Simulation summary

According to DFT-LDA, the beta-CuCl(11-20) surface (d_slab = 7.7 Å) (remark: doubtful: it includes the strain energy of another functional's geometry) has a surface energy σ of 0.19 J/m².
According to DFT-LDA, the AgSe(010) surface [C2/c] (d_slab = 4.1 Å) has a workfunction of 5.45 eV.
At the MACE-MPA-0+D3(BJ) (machine-learned potential) level, TiSnS4 [Imma] shows a cell volume per atom of 21.1 Å³/atom.
According to DFT (PBE), the TiO2(10-11) surface [P3_121] (d_slab = 3.9 Å) has a calculated energy band gap of 2.65 eV. Experimentally, bulk TiO2 (phase not stated) has a band gap of 3.1 eV (298 K).